Calculated properties

TiSiN2O (Cc)
functional: MACE-MPA-0+D3(BJ) (machine-learned potential)
remark: doubtful: it relaxed to a cell whose proportions differ from the given one's by over 8%
bulk modulus B0: 106 GPa

TaHfIn2Si2 (P-3m1)
functional: GGA-PBE
volume: 18.7 A^3/atom

HgRh2Na4Si (R3m)
functional: optB88-vdW
volume: 18.0 A^3/atom

Mg2Cu2S3Se (P3m1)
functional: SevenNet-l3i5 (machine-learned potential)
C44: 11.77 GPa

Bi2InScO6 (R3), shear strain of +6.75% between the [0001] and [11-20] directions
functional: r²SCAN
remark: doubtful
hole effective mass (harmonic mean over directions): 2.932 m_0

MnPSe3 (R-3), at 4 GPa
functional: LDA
net spin moment: 0.00 μB/atom

SnHfNi2O6 (R3)
functional: RPBE
volume: 11.9 A^3/atom

V5CN4 (R-3m), under biaxial strain of -2% in the (11-20) plane
functional: r²SCAN
computed band-gap energy: 0.00 eV

Rh2O3(II)-type In2O3
functional: GGA-PBE
remark: doubtful
hole effective mass (harmonic mean over directions): 2.233 m_0

SnZrPbBaO6 (Pmmm)
functional: r²SCAN
remark: doubtful: it includes the strain energy of another functional's geometry
E_form: -2.61 eV/atom

WTi2ReS8 (P-6m2)
functional: vdW-DF-C09
volume: 17.8 A^3/atom

WReS4 (P-3m1)
functional: PBE+D3(BJ)
remark: doubtful
density of states N(E) averaged over approximately EF ± 0.4 eV: 0.447 states/eV per atom

TiVO3 (Pm-3m), at 4 GPa
functional: GGA-PBE
density of states N(E) averaged over approximately EF ± 0.2 eV: 0.695 states/eV per atom
spin polarization ratio near the Fermi energy: 97.82 %
maximum local spin moment: 2.600 Bohr magnetons

AlGaSb2 (P3m1), under biaxial strain of -1.5% in the (11-20) plane
functional: GGA-PBE
remark: without LO-TO splitting
maximum zone-center phonon frequency (no LO-TO splitting): 315 cm^-1

Al2GaInS6 (R3)
functional: PBE0@PBE
computed smallest direct gap: 3.480 eV

TiSeN2S (I-4m2), on the lattice of ZrSeN2S
functional: GGA-PBEsol
average nearest-neighbour interatomic distance: 2.137 Å
mean Ti-site bond distance (CN = 4): 2.009 Å